{"compound": "bare Pt(111)", "system": "Br atom (bonded to 3 Pt of the surface) of reacted HBr (split into Br (on Pt) and H (on Pt)), coverage 0.94 per nm²", "method": "r2SCAN+rVV10", "remark": "other products may be lower", "shortest Br–Pt bond length to the surface [Å]": 2.57, "length of the longest bond from bromine to surface platinum [Å]": 2.58, "z − z(top heavy atom of the adsorbate-free surface) [Å]": 1.9}